First-principles data

formula & space group & functional & result \\
\hline
orthorhombic ULi$_2$S$_4$ & Imma & r2SCAN shifted to the HSE06 gap & refractive index along the a axis at 589 nm 2.75; refractive index at 589 nm for light polarized along b 2.24; index of refraction for c-polarized light (589 nm) 3.13 \\
Y6SbAs3P2 & C2/m & DFT (r2SCAN) & unscreened plasma energy of the conduction electrons 1.77 eV; first (lowest) plasmon energy 16.04 eV; solar absorptance of an opaque sample 63 %; VLT (10 nm film) 40 %; bandwidth of hyperbolic dispersion 0.00 eV; ⟨ε$_2$^inter⟩ (800–2500 nm) 6.8 \\
MnIrCuGa & F-43m & DFT (r2SCAN) & avg. Bader vol. (Mn) 10.3 Å^3; avg. Bader vol. (Ir) 20.4 Å^3; avg. Bader vol. (Cu) 11.8 Å^3; avg. Bader vol. (Ga) 11.7 Å^3 \\
orthorhombic TaBi$_3$O$_7$ & C222$_1$ & DFT (r2SCAN) & O 2p orbital occupancy per atom 5.0; occupied O 2p band center relative to the valence band maximum -2.98 eV \\